Crystal	Space group	System	Theory	VBM depth below vacuum [eV]
ordered Cd0.2Hg0.4Zn0.4Te(010) surface	R3m	6.7 Å thick film	mBEEF	5.48
Ga4SiO8	C2/m	(001) surface, 15.1 Å film	r²SCAN	6.94
sodium cadmium arsenide NaCdAs	Pnma	(001) surface, 12.0 Å thick film	r²SCAN	3.31
beta-strontium cyanamide(10-10) surface	-	3.4 Å thick film	r²SCAN+SOC	4.04